1. amorphous In-Ga oxide (In:Ga = 1:5), O atom (of those within 4 Å) whose 1s level changes most at interstitial H (charge -1): HSE06 ΔSCF on r²SCAN geometries (remark: not checked against measurements; a learned potential made the glass; some sites include a lasting rearrangement of the glass; most sites probably have a lower form) 1σ of the O 1s CLS (N = 32 sites) 0.41 eV
2. amorphous InGaZnO4 of low density (5.24 g/cm³), hydroxyl's O at interstitial H (charge -1; with two electrons trapped on metals): r²SCAN ΔSCF (remark: a learned potential made the glass; some sites may ionize in a larger cell; some sites aren't minima in HSE06; most sites include a lasting rearrangement of the glass; most sites are probably less stable than at charge +1) 1σ of the O 1s CLS (N = 34 sites) 0.41 eV
3. amorphous Ga-Zn oxide (Ga:Zn = 5:1), hydroxyl's O at interstitial H (charge +1): r²SCAN ΔSCF (remark: a learned potential made the glass; some sites include a lasting rearrangement of the glass) 1σ of the O 1s CLS (N = 33 sites) 0.42 eV